6R-tantalum disulfide (R3m) by HISS (remark: doubtful: a reported test of magnetic order or of stability may not show what is said of it) -> D(E) averaged from about 0.4 eV below to about 0.4 eV above EF 0.414 states/eV per atom
Ba3Ga3Si2NbO14 (P321), K on the Ba site, substitution level 1/6 by r²SCAN+D3(BJ)-ATM -> total magnetic moment per cell 1 Bohr magnetons, maximum site-projected spin moment 0.430 Bohr magnetons
AuAsTe (Cm), (010) slab, t_film = 8.0 Å by r²SCAN (remark: doubtful: it includes the strain energy of another functional's geometry) -> specific surface energy 0.68 J m-2
Ni5Mn (Cmmm), (100) slab, t_film = 5.2 Å by r²SCAN -> mean NN distance 2.433 Å, film thickness measured between the outermost atomic centers 3.673 Å, shortest nearest-neighbor distance 2.363 Å
uranium oxysulfide (P4/nmm), Cl on the S site, substitution level 1/8 by HSE (remark: doubtful) -> D(E) averaged from about 0.4 eV below to about 0.4 eV above EF 0.084 states/eV per atom, spin polarization near EF 67.19 %
Ni2Pt3Co3 (Immm), (100) slab, t_film = 3.6 Å by r²SCAN -> specific surface energy 2.20 J m-2
scandium aluminate perovskite (Pnma), Se on the O site (site 2 of 2), substitution level 1/24 by r²SCAN+D3(BJ) (remark: doubtful: the cell isn't fully relaxed) -> ΔE_sub 7.82 eV
Zn7Pt4Ca3 (P-1), Ta on the Ca site (18-fold site), substitution level 1/6 by r²SCAN -> ΔE_sub 2.48 eV
Zn2IrSr (R-3m) by DFT-LDA -> calculated band gap 0.00 eV
Pt2Ta (I4/mmm), (110) slab, t_film = 4.8 Å by r²SCAN+SOC (remark: doubtful: it includes the strain energy of another functional's geometry) -> specific surface energy 1.88 J m-2
NbRu3Ni2Al4 (Amm2) by GGA-PBEsol (remark: without LO-TO splitting) -> maximum zone-center phonon frequency (no LO-TO splitting) 396 cm-1
ScOBr, Ti substituting for Sc in a sheet, 1 in 8 by r²SCAN -> ΔE_sub 2.10 eV